Calculated properties

Formula & Case & Method & Remark & Result \\
\hline
gaseous Ti(OMe)3(SMe)⁺ & doublet, cation of: (methanethiolato)trimethoxotitanium & ωB97X-D3(BJ) & - & shortest centre–ligand Ti–O bond distance 1.733 Å; longest Ti(center)–O(ligand) distance 1.745 Å; R_Ti–S 2.486 Å; smallest ∠(O–Ti–O) 115 degrees; largest O–Ti–O bond angle 116 degrees; smallest oxygen–titanium–sulfur angle 102 degrees \\
gaseous SiH(NMe2)3 & name: tris(dimethylamino)silane (3DMAS) & ωB97M-V//ωB97X-D3(BJ) & not checked against measurements & vertical ionisation energy (VIE) 7.79 eV; adiabatic ionization potential 7.43 eV \\
amorphous SiO₂ with 4.1×10¹⁴ OH/cm² & bis(diethylamino)silane adsorbed, 1.45 nm² supercell & transition-state theory on HSE06-D3(BJ)//r2SCAN+rVV10 & not checked against measurements; one patch of a glass that a learned potential made; the reference surface relaxed to a lower form; the slab has a lower form & Arrhenius activation energy for molecular desorption (250 °C) 1.16 eV; log10 of the molecular desorption rate constant in s⁻¹ at 150 °C 5.7; log10 of the molecular desorption rate constant in s⁻¹ at 250 °C 8.4; log10 of the molecular desorption rate constant in s⁻¹ at 350 °C 10.2; log10 of the molecular desorption rate constant in s⁻¹ at 450 °C 11.4 \\
amorphous In-Ga-Zn oxide (In:Ga:Zn = 2:1:2) & 28 Zn atoms, defect-free, quenched sample 4 & HSE06 on r2SCAN geometries & such values missed their lab check; a learned potential made the glass & mean absolute C_Q(⁶⁷Zn) (all sites) 22.1 MHz; mean absolute ⁶⁷Zn quadrupolar coupling constant C_Q over the 22 sites coordinated by 4 O atoms 22.4 MHz; mean absolute ⁶⁷Zn quadrupolar coupling constant C_Q over the 5 sites coordinated by 5 O atoms 19.6 MHz \\
Si(100)-p(2×2) + 10.2 Br/nm², adsorbed on the bare buckled-dimer surface & reaction Br(g) → Br(surface), 1.18 nm² surface cell & rev-vdW-DF2//r2SCAN+rVV10 & r2SCAN+rVV10 missed its lab check on metals; a rebuilt layer, which a real surface needn't reach & coverage-averaged reaction energy, 0 → this coverage -2.99 eV \\
low-density non-crystalline InGaZnO₄ (mass density 5.53 g/cm³) & In atom (neighbours O at 2.14, 2.14, 2.17, 2.25, 2.28 and 2.47 Å; nearest metal Zn at 3.02 Å; 5.07 Å from the defect) at an O vacancy (charge +1; the missing O was bonded to 1 In and 2 Ga; nearest metals Ga at 1.7 Å, In at 2.2 Å, Ga at 2.5 Å, Zn at 3.0 Å and Ga at 3.5 Å) & LAK on r2SCAN geometries & not checked against measurements; a learned potential made the glass; it may ionize in a larger cell; the isotropic part lacks core polarization; this form is never the stable one in HSE06 & isotropic part of the ¹¹⁵In hyperfine tensor 42.3 MHz; smallest-magnitude eigenvalue of the In-115 hyperfine matrix 41.0 MHz; ¹¹⁵In hyperfine coupling tensor principal component (intermediate in magnitude) 41.2 MHz; ¹¹⁵In hyperfine coupling tensor principal component (largest in magnitude) 44.6 MHz \\
gas-phase dissociative ionization e⁻ + ScMe → Sc + CH3⁺ + 2 e⁻ & - & ωB97M-V//ωB97X-D3(BJ) & not checked against measurements; spin-contaminated & thermochemical threshold Eth(0 K) 12.00 eV \\
Mo(110)-(2×1)-O (θ = 1/2, 3-fold hollow sites) & Si atom (in Cl4Si2; bonded to 2 Cl and Si, and to O of the surface; one of 2 alike) of reacted Si2Cl6 (split into Cl4Si2 (on O) and 2 × Cl (on Mo)), coverage 0.89 × 10¹⁴ cm⁻² & PBEsol ΔSCF on r2SCAN+rVV10 geometries & its lab check passed, but had no case like this; other products may be lower & Si 2p3/2 core-level binding energy relative to EF (calibrated against one experimental peak) 102.42 eV \\
the aqueous cleavage of the Sn-O bond of Sn(OH)3-OIn(OH)2(H2O) (a cluster model of an oxide of In, Ga, Zn or Sn, such as IGZO or ITO) by HF with H3O⁺ & 3 further explicit waters, etchant at 1 mol/L, its parts already together, a path on which the metal first binds the new group & ωB97M-V/C-PCM//B3LYP-D4 & this method missed its lab check; the change with temperature is unreliable; the metal has fewer neighbors than in many solids, so may react far more easily than its film; the metal may hold too few waters; ωB97M-V's barriers on metals are below measured ones; forms with a further bridge, which can be much lower, were left out & log10(k_Eyring/s⁻¹) per bond at 80 °C with 1 mol/L pre-associated etchant 6.0 \\
reaction Co(acac)3(g) + 9/2 SiH2I2(g) → CoSi2(s) + 5/2 SiI2(g) + 9/2 C2H2(g) + 6 CO(g) + 21/2 H2(g) + 4 I(g) & acac: acetylacetonate & rev-vdW-DF2 & this method missed its lab check, putting depositions too far uphill & electronic energy change of the reaction, ΔE 29.31 eV; ΔrG at 200 °C, pi = 1 bar for every gas 12.48 eV; ΔrG at 300 °C, pi = 1 bar for every gas 9.46 eV; ΔrG at 400 °C, pi = 1 bar for every gas 6.43 eV \\
the gas-phase reaction C6H5NH2 + Si(OCH3)(OSiH3)3 → CH3OH + Si(OSiH3)3(NHC6H5) & second reactant: a molecular model of a methoxy group; surface modeled: silica & ωB97X-D3(BJ) & - & H–N bond distance (reacting bond, first reactant) 1.01 Å; Mayer bond order in reactant 1 of the H–N bond involved in the reaction 0.98; length of the reacting Si–O bond in the second reactant 1.62 Å; MBO of the reacting Si–O bond in reactant 2 1.24; Hirshfeld charge q(Si) at the reaction centre of the second reactant 0.6 e \\
gaseous WBr6 & - & PBE0-D3(BJ) & - & central-atom-to-ligand W-Br distance 2.445 Å; IAO partial charge of the central W atom 1.11 e; Q_Bader of the central W 2.21 e \\
non-crystalline HfO₂ & reaction Hf-O + HCl → Hf-Cl + H-O of one molecule with one Hf-O bond, reaction at one typical 2.12 Å bond, where the attacked Hf has 6 O ligands and the departing O binds 4 Hf at 89°, 102° and 137° to that bond & r2SCAN+rVV10 & this method missed its lab check on reaction energies; a learned potential made the glass; other bonds change too; the search is unsure in glasses with a metal; the molecule falls apart with no barrier & E(product) − E(empty glass) − E(free molecule) 1.61 eV \\
gas-phase reaction B(NEtMe)3 → B(NEtMe)2 + NEtMe & - & a collision-limit estimate on PBE0-D3(BJ) & not checked against measurements & upper-limit estimate of log10(k∞ / s⁻¹) at T = 200 °C -26.2; upper-limit estimate of log10(k∞ / s⁻¹) at T = 300 °C -17.9; upper-limit estimate of log10(k∞ / s⁻¹) at T = 400 °C -12.1 \\
DMAC (AlMe2Cl) on bare Ru(101̄0) & coverage 1.09 per nm², reacted: split into AlCH3 (on Ru), CH3 (on Ru) and Cl (on Ru), 1 Al-C and 1 Al-Cl bonds opened & r2SCAN+rVV10 & this method missed its lab check; counts from the monomer, though the vapour can be largely dimers; other products may be lower & energy of reactive adsorption from the gas phase, negative for exothermic adsorption -3.81 eV \\
clean W(110) surface & surface W atom (bonded to 10 W, and to 2 O of the adsorbate; 0.1 Å above the adsorbate-free surface's top heavy atom) beside reacted O2 (split into 2 × O (on W)), coverage 0.88 × 10¹⁴ cm⁻² & RPBE ΔSCF on r2SCAN+rVV10 geometries & its lab check passed, but had no case like this; other products may be lower & W 4f7/2 core-level binding energy relative to EF (calibrated against one experimental peak) 31.61 eV; EB(W 4f7/2) − EB(substrate W 4f7/2) 0.22 eV \\